Computed values

crystal  case  theory  remark  nuclear quadrupole coupling constant C_Q of ¹⁷O [MHz]
non-crystalline In–Ga–Zn oxide with [In]:[Ga]:[Zn] = 10:1:1  O atom (bonded to 4 In; 3.79 Å from the defect) at interstitial H (charge -1; as a hydroxyl; nearest metals Ga at 2.4 Å, In at 2.6 Å, In at 2.7 Å, In at 2.7 Å and In at 3.2 Å)  LAK on r2SCAN geometries  such values missed their lab check; a learned potential made the glass; metals trap two of the electrons, and in HSE06 such forms are almost never as stable as charge +1; includes a lasting rearrangement of the glass  1.25
non-crystalline In–Ga–Zn oxide with [In]:[Ga]:[Zn] = 2:3:1  O atom (bonded to 1 In, 1 Ga and 1 Zn; 3.51 Å from the defect) at an O vacancy holding one H (charge +1; as H on metal; the missing O was bonded to 1 In and 2 Ga; nearest metals Ga at 1.6 Å, In at 2.5 Å, Ga at 2.8 Å, Ga at 2.8 Å and In at 3.2 Å)  HSE06 on r2SCAN geometries  such values missed their lab check; a learned potential made the glass; includes a lasting rearrangement of the glass  -4.22